{"compound": "gaseous Sn(NHMe)(NEtMe)", "system": "name: (ethylmethylamido)(methylamido)tin", "method": "G0W0@ωB97X-D3(BJ)//ωB97X-D3(BJ)", "IE of occupied level 1, numbered from the top with degenerate levels merged [eV]": 7.9}
{"compound": "gaseous BCl2(Me-amd)", "system": "name: dichloro(N,N'-dimethylacetamidinato)borane", "method": "G0W0@ωB97X-D3(BJ)//ωB97X-D3(BJ)", "IE of occupied level 1, numbered from the top with degenerate levels merged [eV]": 9.0, "IE of occupied level 2, numbered from the top with degenerate levels merged [eV]": 10.3, "IE of occupied level 3, numbered from the top with degenerate levels merged [eV]": 10.7, "IE of occupied level 4, numbered from the top with degenerate levels merged [eV]": 10.9, "IE of occupied level 5, numbered from the top with degenerate levels merged [eV]": 11.8, "IE of occupied level 6, numbered from the top with degenerate levels merged [eV]": 12.8}
{"compound": "gaseous Ni(N2)", "system": "name: (dinitrogen)nickel", "method": "G0W0@ωB97X-D3(BJ)//ωB97X-D3(BJ)", "remark": "not checked against measurements", "IE of occupied level 1, numbered from the top with degenerate levels merged [eV]": 6.9, "IE of occupied level 2, numbered from the top with degenerate levels merged [eV]": 7.0, "IE of occupied level 3, numbered from the top with degenerate levels merged [eV]": 7.4, "IE of occupied level 4, numbered from the top with degenerate levels merged [eV]": 15.4, "IE of occupied level 5, numbered from the top with degenerate levels merged [eV]": 16.0, "IE of occupied level 6, numbered from the top with degenerate levels merged [eV]": 19.7}
{"compound": "gaseous GeCpCl3", "system": "name: trichloro(cyclopentadienyl)germane", "method": "G0W0@ωB97X-D3(BJ)//ωB97X-D3(BJ)", "IE of occupied level 1, numbered from the top with degenerate levels merged [eV]": 9.1, "IE of occupied level 2, numbered from the top with degenerate levels merged [eV]": 10.6, "IE of occupied level 3, numbered from the top with degenerate levels merged [eV]": 11.8, "IE of occupied level 4, numbered from the top with degenerate levels merged [eV]": 11.9, "IE of occupied level 5, numbered from the top with degenerate levels merged [eV]": 12.3, "IE of occupied level 6, numbered from the top with degenerate levels merged [eV]": 13.4}
{"compound": "gaseous RuCl(NH2)", "system": "name: amidochlororuthenium", "method": "G0W0@ωB97X-D3(BJ)//ωB97X-D3(BJ)", "remark": "not checked against measurements", "IE of occupied level 1, numbered from the top with degenerate levels merged [eV]": 9.0, "IE of occupied level 2, numbered from the top with degenerate levels merged [eV]": 9.2, "IE of occupied level 3, numbered from the top with degenerate levels merged [eV]": 9.4, "IE of occupied level 4, numbered from the top with degenerate levels merged [eV]": 9.8, "IE of occupied level 5, numbered from the top with degenerate levels merged [eV]": 10.3, "IE of occupied level 6, numbered from the top with degenerate levels merged [eV]": 11.0}
{"compound": "gaseous WO(OMe)2", "system": "name: dimethoxooxotungsten", "method": "G0W0@ωB97X-D3(BJ)//ωB97X-D3(BJ)", "remark": "not checked against measurements", "IE of occupied level 1, numbered from the top with degenerate levels merged [eV]": 7.2, "IE of occupied level 2, numbered from the top with degenerate levels merged [eV]": 11.5, "IE of occupied level 3, numbered from the top with degenerate levels merged [eV]": 12.0, "IE of occupied level 4, numbered from the top with degenerate levels merged [eV]": 12.4, "IE of occupied level 5, numbered from the top with degenerate levels merged [eV]": 13.4, "IE of occupied level 6, numbered from the top with degenerate levels merged [eV]": 16.1}
{"compound": "gaseous GaCl(NEtMe)", "system": "name: chloro(ethylmethylamido)gallium", "method": "G0W0@ωB97X-D3(BJ)//ωB97X-D3(BJ)", "remark": "not checked against measurements", "IE of occupied level 1, numbered from the top with degenerate levels merged [eV]": 8.4, "IE of occupied level 2, numbered from the top with degenerate levels merged [eV]": 8.7, "IE of occupied level 3, numbered from the top with degenerate levels merged [eV]": 11.4, "IE of occupied level 4, numbered from the top with degenerate levels merged [eV]": 11.5, "IE of occupied level 5, numbered from the top with degenerate levels merged [eV]": 11.7, "IE of occupied level 6, numbered from the top with degenerate levels merged [eV]": 12.2}
{"compound": "gaseous GeMe3(NHMe)", "system": "name: trimethyl(methylamino)germane", "method": "G0W0@ωB97X-D3(BJ)//ωB97X-D3(BJ)", "IE of occupied level 1, numbered from the top with degenerate levels merged [eV]": 8.6, "IE of occupied level 2, numbered from the top with degenerate levels merged [eV]": 10.7, "IE of occupied level 3, numbered from the top with degenerate levels merged [eV]": 11.6, "IE of occupied level 4, numbered from the top with degenerate levels merged [eV]": 13.7, "IE of occupied level 5, numbered from the top with degenerate levels merged [eV]": 13.9, "IE of occupied level 6, numbered from the top with degenerate levels merged [eV]": 14.3}
{"compound": "gaseous GaCl2(OPh)", "system": "name: dichloro(phenoxo)gallium", "method": "G0W0@ωB97X-D3(BJ)//ωB97X-D3(BJ)", "IE of occupied level 1, numbered from the top with degenerate levels merged [eV]": 8.8}
{"compound": "gaseous YH(OiPr)2", "system": "name: hydridodiisopropoxoyttrium", "method": "G0W0@ωB97X-D3(BJ)//ωB97X-D3(BJ)", "remark": "not checked against measurements", "IE of occupied level 1, numbered from the top with degenerate levels merged [eV]": 8.8, "IE of occupied level 2, numbered from the top with degenerate levels merged [eV]": 10.0, "IE of occupied level 3, numbered from the top with degenerate levels merged [eV]": 10.2, "IE of occupied level 4, numbered from the top with degenerate levels merged [eV]": 12.8, "IE of occupied level 5, numbered from the top with degenerate levels merged [eV]": 13.3, "IE of occupied level 6, numbered from the top with degenerate levels merged [eV]": 13.8}
{"compound": "gaseous Rh(MeCp)(cod)", "system": "name: (1,5-cyclooctadiene)(methylcyclopentadienyl)rhodium", "method": "G0W0@ωB97X-D3(BJ)//ωB97X-D3(BJ)", "remark": "not checked against measurements", "IE of occupied level 1, numbered from the top with degenerate levels merged [eV]": 6.9, "IE of occupied level 2, numbered from the top with degenerate levels merged [eV]": 8.0, "IE of occupied level 3, numbered from the top with degenerate levels merged [eV]": 8.2, "IE of occupied level 4, numbered from the top with degenerate levels merged [eV]": 8.6, "IE of occupied level 5, numbered from the top with degenerate levels merged [eV]": 9.3, "IE of occupied level 6, numbered from the top with degenerate levels merged [eV]": 9.8}
{"compound": "gaseous AsCl2(SMe)", "system": "name: dichloro(methanethiolato)arsine", "method": "G0W0@ωB97X-D3(BJ)//ωB97X-D3(BJ)", "IE of occupied level 1, numbered from the top with degenerate levels merged [eV]": 9.8, "IE of occupied level 2, numbered from the top with degenerate levels merged [eV]": 10.2, "IE of occupied level 3, numbered from the top with degenerate levels merged [eV]": 11.5, "IE of occupied level 4, numbered from the top with degenerate levels merged [eV]": 11.9, "IE of occupied level 5, numbered from the top with degenerate levels merged [eV]": 12.8, "IE of occupied level 6, numbered from the top with degenerate levels merged [eV]": 14.2}
{"compound": "gaseous GaH2(OEt)", "system": "name: ethoxodihydridogallium", "method": "G0W0@ωB97X-D3(BJ)//ωB97X-D3(BJ)", "IE of occupied level 1, numbered from the top with degenerate levels merged [eV]": 10.3}
{"compound": "gaseous La(OAc)3", "system": "name: tris(acetato)lanthanum", "method": "G0W0@ωB97X-D3(BJ)//ωB97X-D3(BJ)", "remark": "not checked against measurements", "IE of occupied level 1, numbered from the top with degenerate levels merged [eV]": 10.7, "IE of occupied level 2, numbered from the top with degenerate levels merged [eV]": 11.1, "IE of occupied level 3, numbered from the top with degenerate levels merged [eV]": 11.4, "IE of occupied level 4, numbered from the top with degenerate levels merged [eV]": 13.8, "IE of occupied level 5, numbered from the top with degenerate levels merged [eV]": 14.5, "IE of occupied level 6, numbered from the top with degenerate levels merged [eV]": 15.9}
{"compound": "gaseous TaF5(NMe3)", "system": "name: pentafluoro(trimethylamine)tantalum", "method": "G0W0@ωB97X-D3(BJ)//ωB97X-D3(BJ)", "remark": "not checked against measurements", "IE of occupied level 1, numbered from the top with degenerate levels merged [eV]": 11.8, "IE of occupied level 2, numbered from the top with degenerate levels merged [eV]": 13.9, "IE of occupied level 3, numbered from the top with degenerate levels merged [eV]": 13.9, "IE of occupied level 4, numbered from the top with degenerate levels merged [eV]": 14.0, "IE of occupied level 5, numbered from the top with degenerate levels merged [eV]": 14.2, "IE of occupied level 6, numbered from the top with degenerate levels merged [eV]": 14.5}
{"compound": "gaseous Mg(OH)(OtBu)", "system": "name: (tert-butoxo)(hydroxo)magnesium", "method": "G0W0@ωB97X-D3(BJ)//ωB97X-D3(BJ)", "IE of occupied level 1, numbered from the top with degenerate levels merged [eV]": 9.6}
{"compound": "gaseous AlH2(NHtBu)", "system": "name: (tert-butylamido)dihydridoaluminium", "method": "G0W0@ωB97X-D3(BJ)//ωB97X-D3(BJ)", "IE of occupied level 1, numbered from the top with degenerate levels merged [eV]": 9.2}
{"compound": "gaseous AlCl2(PH3)", "system": "name: dichloro(phosphine)aluminium", "method": "G0W0@ωB97X-D3(BJ)//ωB97X-D3(BJ)", "remark": "not checked against measurements", "IE of occupied level 1, numbered from the top with degenerate levels merged [eV]": 7.7, "IE of occupied level 2, numbered from the top with degenerate levels merged [eV]": 11.1, "IE of occupied level 3, numbered from the top with degenerate levels merged [eV]": 11.4, "IE of occupied level 4, numbered from the top with degenerate levels merged [eV]": 11.9, "IE of occupied level 5, numbered from the top with degenerate levels merged [eV]": 12.7, "IE of occupied level 6, numbered from the top with degenerate levels merged [eV]": 12.8}
{"compound": "gaseous Ru(CO)2(PF3)", "system": "name: dicarbonyl(trifluorophosphine)ruthenium", "method": "G0W0@ωB97X-D3(BJ)//ωB97X-D3(BJ)", "remark": "not checked against measurements", "IE of occupied level 1, numbered from the top with degenerate levels merged [eV]": 7.9, "IE of occupied level 2, numbered from the top with degenerate levels merged [eV]": 8.5, "IE of occupied level 3, numbered from the top with degenerate levels merged [eV]": 9.1, "IE of occupied level 4, numbered from the top with degenerate levels merged [eV]": 10.2, "IE of occupied level 5, numbered from the top with degenerate levels merged [eV]": 13.4, "IE of occupied level 6, numbered from the top with degenerate levels merged [eV]": 14.5}
{"compound": "gaseous AlMe(hfac)", "system": "name: (hexafluoroacetylacetonato)(methyl)aluminium", "method": "G0W0@ωB97X-D3(BJ)//ωB97X-D3(BJ)", "remark": "not checked against measurements", "IE of occupied level 1, numbered from the top with degenerate levels merged [eV]": 7.6, "IE of occupied level 2, numbered from the top with degenerate levels merged [eV]": 10.4, "IE of occupied level 3, numbered from the top with degenerate levels merged [eV]": 11.0, "IE of occupied level 4, numbered from the top with degenerate levels merged [eV]": 12.1, "IE of occupied level 5, numbered from the top with degenerate levels merged [eV]": 12.6, "IE of occupied level 6, numbered from the top with degenerate levels merged [eV]": 13.4}
{"compound": "gaseous GeH2", "system": "name: germylene", "method": "G0W0@ωB97X-D3(BJ)//ωB97X-D3(BJ)", "IE of occupied level 1, numbered from the top with degenerate levels merged [eV]": 9.5, "IE of occupied level 2, numbered from the top with degenerate levels merged [eV]": 11.7, "IE of occupied level 3, numbered from the top with degenerate levels merged [eV]": 17.5}
{"compound": "gaseous BF3(OH2)", "system": "name: aquatrifluoroboron", "method": "G0W0@ωB97X-D3(BJ)//ωB97X-D3(BJ)", "IE of occupied level 1, numbered from the top with degenerate levels merged [eV]": 14.6, "IE of occupied level 2, numbered from the top with degenerate levels merged [eV]": 14.6, "IE of occupied level 3, numbered from the top with degenerate levels merged [eV]": 15.2, "IE of occupied level 4, numbered from the top with degenerate levels merged [eV]": 15.8, "IE of occupied level 5, numbered from the top with degenerate levels merged [eV]": 16.7, "IE of occupied level 6, numbered from the top with degenerate levels merged [eV]": 18.5}
{"compound": "gaseous W(O)H2", "system": "name: dihydridooxotungsten", "method": "G0W0@ωB97X-D3(BJ)//ωB97X-D3(BJ)", "remark": "not checked against measurements", "IE of occupied level 1, numbered from the top with degenerate levels merged [eV]": 9.4, "IE of occupied level 2, numbered from the top with degenerate levels merged [eV]": 9.7, "IE of occupied level 3, numbered from the top with degenerate levels merged [eV]": 11.1, "IE of occupied level 4, numbered from the top with degenerate levels merged [eV]": 12.7, "IE of occupied level 5, numbered from the top with degenerate levels merged [eV]": 13.1, "IE of occupied level 6, numbered from the top with degenerate levels merged [eV]": 13.6}
{"compound": "gaseous MnI(CO)4", "system": "name: tetracarbonyliodomanganese", "method": "G0W0@ωB97X-D3(BJ)//ωB97X-D3(BJ)", "remark": "not checked against measurements", "IE of occupied level 1, numbered from the top with degenerate levels merged [eV]": 8.6, "IE of occupied level 2, numbered from the top with degenerate levels merged [eV]": 9.1, "IE of occupied level 3, numbered from the top with degenerate levels merged [eV]": 9.1, "IE of occupied level 4, numbered from the top with degenerate levels merged [eV]": 9.5, "IE of occupied level 5, numbered from the top with degenerate levels merged [eV]": 9.9, "IE of occupied level 6, numbered from the top with degenerate levels merged [eV]": 10.4}
{"compound": "gaseous ZrBr4", "system": "name: zirconium tetrabromide", "method": "G0W0@ωB97X-D3(BJ)//ωB97X-D3(BJ)", "remark": "not checked against measurements", "IE of occupied level 1, numbered from the top with degenerate levels merged [eV]": 11.0, "IE of occupied level 2, numbered from the top with degenerate levels merged [eV]": 11.7, "IE of occupied level 3, numbered from the top with degenerate levels merged [eV]": 12.1, "IE of occupied level 4, numbered from the top with degenerate levels merged [eV]": 12.5, "IE of occupied level 5, numbered from the top with degenerate levels merged [eV]": 12.9, "IE of occupied level 6, numbered from the top with degenerate levels merged [eV]": 23.9}
{"compound": "gaseous SnMe3F", "system": "name: fluorotrimethyltin", "method": "G0W0@ωB97X-D3(BJ)//ωB97X-D3(BJ)", "IE of occupied level 1, numbered from the top with degenerate levels merged [eV]": 10.6}
{"compound": "gaseous Ni(NH3)", "system": "name: amminenickel", "method": "G0W0@ωB97X-D3(BJ)//ωB97X-D3(BJ)", "remark": "not checked against measurements; a ground state's spin is unsure; spin-contaminated", "IE of occupied level 1, numbered from the top with degenerate levels merged [eV]": 5.5, "IE of occupied level 2, numbered from the top with degenerate levels merged [eV]": 6.4, "IE of occupied level 3, numbered from the top with degenerate levels merged [eV]": 7.2, "IE of occupied level 4, numbered from the top with degenerate levels merged [eV]": 7.3, "IE of occupied level 5, numbered from the top with degenerate levels merged [eV]": 7.8, "IE of occupied level 6, numbered from the top with degenerate levels merged [eV]": 8.2}
{"compound": "gaseous SeMe(tBu)", "system": "name: (tert-butyl)(methyl)selenium", "method": "G0W0@ωB97X-D3(BJ)//ωB97X-D3(BJ)", "IE of occupied level 1, numbered from the top with degenerate levels merged [eV]": 8.1, "IE of occupied level 2, numbered from the top with degenerate levels merged [eV]": 10.2, "IE of occupied level 3, numbered from the top with degenerate levels merged [eV]": 11.4, "IE of occupied level 4, numbered from the top with degenerate levels merged [eV]": 12.2, "IE of occupied level 5, numbered from the top with degenerate levels merged [eV]": 13.3, "IE of occupied level 6, numbered from the top with degenerate levels merged [eV]": 13.8}
{"compound": "gaseous SnI2", "system": "name: tin diiodide", "method": "G0W0@ωB97X-D3(BJ)//ωB97X-D3(BJ)", "IE of occupied level 1, numbered from the top with degenerate levels merged [eV]": 9.1}
{"compound": "gaseous [GaI3]2", "system": "name: gallium triiodide dimer", "method": "G0W0@ωB97X-D3(BJ)//ωB97X-D3(BJ)", "IE of occupied level 1, numbered from the top with degenerate levels merged [eV]": 9.5}
{"compound": "gaseous YEt2(OH)", "system": "name: diethyl(hydroxo)yttrium", "method": "G0W0@ωB97X-D3(BJ)//ωB97X-D3(BJ)", "remark": "not checked against measurements", "IE of occupied level 1, numbered from the top with degenerate levels merged [eV]": 7.9, "IE of occupied level 2, numbered from the top with degenerate levels merged [eV]": 8.2, "IE of occupied level 3, numbered from the top with degenerate levels merged [eV]": 10.9, "IE of occupied level 4, numbered from the top with degenerate levels merged [eV]": 12.2, "IE of occupied level 5, numbered from the top with degenerate levels merged [eV]": 12.8, "IE of occupied level 6, numbered from the top with degenerate levels merged [eV]": 14.5}
{"compound": "gaseous AlMe(nBu)", "system": "name: butyl(methyl)aluminium", "method": "G0W0@ωB97X-D3(BJ)//ωB97X-D3(BJ)", "remark": "not checked against measurements", "IE of occupied level 1, numbered from the top with degenerate levels merged [eV]": 7.0, "IE of occupied level 2, numbered from the top with degenerate levels merged [eV]": 9.4, "IE of occupied level 3, numbered from the top with degenerate levels merged [eV]": 9.8, "IE of occupied level 4, numbered from the top with degenerate levels merged [eV]": 11.6, "IE of occupied level 5, numbered from the top with degenerate levels merged [eV]": 11.8, "IE of occupied level 6, numbered from the top with degenerate levels merged [eV]": 12.0}